Calculated properties

r²SCAN-D4//ωB97X-D3(BJ) predicts that gaseous WF6(SMe2) (name: (dimethyl sulfide)hexafluorotungsten) (remark: not checked against measurements) has a first vertical ionization energy of 10.18 eV, an adiabatic ionization energy (cation is a weakly bound complex of fragments) of 8.35 eV, a VEA of 1.32 eV and an adiabatic EA with the anion optimized to a complex of weakly interacting fragments of 2.73 eV. PBE0-D3(BJ)//ωB97X-D3(BJ) gives gaseous InMe(SiH3) (name: methyl(silyl)indium) (remark: not checked against measurements) a first vertical ionization energy of 6.82 eV, an adiabatic IP of 5.91 eV, a VEA of 0.96 eV, an electron affinity (adiabatic) of 1.56 eV and an anion VDE of 1.89 eV. B2GP-PLYP-D3(BJ)//ωB97X-D3(BJ) gives gaseous MnCl (name: manganese monochloride) (remark: not checked against measurements) a first vertical ionization energy of 7.96 eV, an adiabatic IP of 7.85 eV, a VEA of 1.27 eV, an electron affinity (adiabatic) of 1.36 eV and an anion VDE of 1.44 eV. ωB97M-V//ωB97X-D3(BJ) gives gaseous SF3Cl (name: chlorotrifluorosulfur) (remark: not checked against measurements) a first vertical ionization energy of 12.13 eV, an adiabatic ionization energy (cation is a weakly bound complex of fragments) of 10.37 eV and a VEA of 0.42 eV.